First-principles data

| Crystal | System | Functional | Remark | Areal density of contacts from the film's Al to the electrode's Ti [per nm²] | Shortest length of contacts from the film's Al to the electrode's Ti [Å] | Mean length of contacts from the film's Al to the electrode's Ti [Å] | Areal density of contacts from the film's Sc to the electrode's Ti [per nm²] | Shortest length of contacts from the film's Sc to the electrode's Ti [Å] | Mean length of contacts from the film's Sc to the electrode's Ti [Å] |
|---|---|---|---|---|---|---|---|---|---|
| a shorted capacitor of wurtzite Al0.67Sc0.33N (0001) between Ti-ended TiN(111) electrodes | 8 cation planes thick, ordered alloy with zigzag chains of the rarer cation, rock-salt TiN strained to fit the film, abrupt single-domain model, with 1/3 N removed and 1/3 O added for each outermost cation at its top interface, polarized away from the top interface, at the interface that the polarization points away from | r²SCAN+rVV10 | not checked against measurements; the electrode is strained by up to 5.6% | 14.5 | 2.61 | 2.88 | 14.5 | 2.67 | 3.16 |